Computed values

r²SCAN predicts that cubic KBaTiNbO6 [F-43m, no. 216] (remark: doubtful) has a hole effective mass (harmonic mean over directions) of 1.364 mₑ.

GGA-PBEsol gives trigonal Zn3SSeTe [P3m1, no. 156] (remark: doubtful: the gap is so narrow that the bands may be inverted) a hole effective mass (harmonic mean over directions) of 0.224 mₑ.

DFT-LDA predicts that Hf5SiN8 [R-3m] (remark: doubtful) has a hole effective mass (harmonic mean over directions) of 0.607 mₑ.

LDA (VWN) gives cubic perovskite CsCdBr3 (same cell size and shape as CsGeBr3) (remark: doubtful) a hole effective mass (harmonic mean over directions) of 1.228 mₑ.

GLLB-SC gives cubic SrSnO3 (same cell size and shape as BaSnO3) (remark: doubtful) a hole effective mass (harmonic mean over directions) of 1.343 mₑ.

GGA-PBEsol predicts that orthorhombic Cs2Pb2Cl3Br3 [Pmmm, no. 47] (ε_[010] = +2.4%, uniaxial) has a hole effective mass (harmonic mean over directions) of 0.160 mₑ, a total energy per atom referenced to zero strain of 2.988 meV/atom and a σ_uniaxial (tensile > 0) of 1.095 GPa.

DFT-LDA predicts that trigonal InGa2N3 [P3m1, no. 156] (+3% biaxial strain parallel to (0001)) has a hole effective mass (harmonic mean over directions) of 0.281 mₑ.

DFT-LDA predicts that an atomically thin sheet of InGaSSe has a hole effective mass (harmonic mean over directions) of 0.269 mₑ.

GGA-PBE predicts that tetragonal Hf3ZrSe8 [P-42m, no. 111] (remark: doubtful) has a hole effective mass (harmonic mean over directions) of 0.544 mₑ.

BLYP gives orthorhombic ScPb2NbO6 [Amm2, no. 38] (-1% biaxial strain parallel to (001)) a hole effective mass (harmonic mean over directions) of 0.619 mₑ.

rVV10 gives tetragonal Sn3MgO4 [P4mm, no. 99] a hole effective mass (harmonic mean over directions) of 0.961 mₑ.

GGA-PBE predicts that Pb5STe4 [I4/mmm] (+1.12% shear strain between [001] and [100]) (remark: doubtful) has a hole effective mass (harmonic mean over directions) of 0.136 mₑ.